First-principles data

We ran HSE06 hybrid DFT on BaAlInPo4 (space group P422, #89) (remark: doubtful: it includes the strain energy of another functional's geometry) and found that its ΔE vs. I222 order is 2.318 meV/atom.

We ran r2SCAN meta-GGA on Rb2SnH5F (space group I4mm) and found that its atomic volume is 17.5 Å^3/atom.

When Ti4Mn2Rh4Au2Al3Ga (space group Fmm2, #42) (+1.5% uniaxial strain along [010]) is calculated with PET-OMAD-S (machine-learned potential), the atomic volume is 14.0 Å^3/atom.

We ran r2SCAN meta-GGA on Fe5Ni6Ge (space group Immm, #71) and found that its magnetic moment is 1.48 Bohr magnetons per atom.

When Pb2Ti2O5 (space group P4/mmm, #123) is calculated with r2SCAN meta-GGA, the density is 7.836 g/cm^3, the average distance from each atom to its closest neighbor is 2.134 Å, the lattice parameter a is 3.878 Å, the cell parameter along the c axis is 8.318 Å and the average distance from the Pb site to its first coordination shell is 2.823 Å.

When CoPd2RuGe8 (space group C2, #5) is calculated with PET-OMat-S (machine-learned potential) (remark: without LO-TO splitting), the maximum zone-center phonon frequency (no LO-TO splitting) is 235 1/cm.

We ran r2SCAN meta-GGA on chalcopyrite silver gallium sulfide (space group I-42d, #122) (-1.6% biaxial strain in the (110) plane) and found that its harmonic mean of the directional hole effective masses is 0.557 m0 and its half-trace of the in-plane stress tensor (compression negative) is -1.702 GPa.

When ReIr8 (space group I4/mmm, #139) is calculated with DFT (PBEsol) (remark: without LO-TO splitting), the maximum zone-center phonon frequency (no LO-TO splitting) is 206 1/cm.

When L12 TiCo3 (space group Pm-3m) (+1.6% uniaxial strain along [111]) is calculated with DFT (PBEsol), the average Fermi velocity is 2.400 10⁵ m/s, the largest local magnetic moment (spin contribution) is 1.120 μ_B, the strain energy is 2.845 meV/atom and the σ (uniaxial, tension positive) is 5.242 GPa.

We ran HSE06 hybrid DFT on MgIn2SnN4 (space group Pmm2, #25) and found that its theoretical energy band gap is 0.85 eV.

When Fe3C2 (space group Cmcm, #63) is calculated with DFT-LDA (remark: doubtful: it includes the strain energy of another functional's geometry), the formation energy is 0.03 eV/atom.

When LaY2RhPd2Al3 (space group Amm2, #38) (on the lattice of LaY2RhPd2Sn3) is calculated with r2SCAN meta-GGA, the N(E) within ~0.2 eV of EF is 0.710 states/eV per atom.

When Co6HfZrTiSi6 (space group Fmm2) is calculated with DFT (PBEsol), the formation energy is -0.80 eV/atom.

When ZrCu2Pb (space group P6_3/mmc, #194) (on the lattice of ZrCu2Sn) is calculated with HSE06 hybrid DFT, the theoretical energy band gap is 0.00 eV.

When ZnBeSeTe (space group P3m1, #156) is calculated with HSE06 hybrid DFT, the theoretical Eg^dir is 2.054 eV.

We ran r2SCAN meta-GGA on Pt2NiAg3 (space group C2/m, #12) and found that its avg. NN distance at the Ag site (12 neighbors) is 2.788 Å.

We ran mBEEF on Ta2Ru4CoNi (space group P4/mmm, #123) (-2% uniaxial strain along [001]) and found that its atomic volume is 13.3 Å^3/atom.

When InCoS2 (space group P6_3/mmc, #194) is calculated with r2SCAN meta-GGA, the density is 5.348 g/cm^3, the average distance from each atom to its closest neighbor is 2.351 Å, the lattice parameter a is 3.339 Å, the cell parameter along the c axis is 15.30 Å and the avg. NN distance at the In site (2 neighbors) is 2.684 Å.

We ran DFT (PBEsol) on Co2NiIrAl4 (space group Pmm2) and found that its density is 8.236 g/cm^3, its average distance from each atom to its closest neighbor is 2.459 Å, its lattice parameter a is 2.893 Å, its length of lattice vector b is 4.082 Å, its cell parameter along the c axis is 8.138 Å and its avg. NN distance at the Ir site (14 neighbors) is 2.690 Å.

We ran r²SCAN+rVV10 on FeI3 (iron(III) iodide) (space group P-31m, #162) and found that its second-order elastic constant C44 is 3.81 GPa, its largest local magnetic moment (spin contribution) is 3.852 μ_B and its ν_VRH is 0.251.

When S (space group C2/c) (+1.5% biaxial strain in the (100) plane, other dimensions held) is calculated with TPSSh, the theoretical Eg^dir is 3.149 eV.

When Pd3Au2Ga2 (space group C2/m) is calculated with BEEF-vdW, the formation energy is -0.37 eV/atom.

We ran HSE06+BSE on ZnTa2O6 (zinc tantalate) (space group C2, #5) and found that its binding energy E_bind of the lowest momentum-direct exciton is 0.835 eV, its lowest bright exciton energy is 5.017 eV and its n_BSE(589 nm) is 2.166.

When AgAu2CoIn2 (space group P3m1, #156) is calculated with MACE-MPA-0 (machine-learned potential) (remark: without LO-TO splitting), the maximum zone-center phonon frequency (no LO-TO splitting) is 148 1/cm.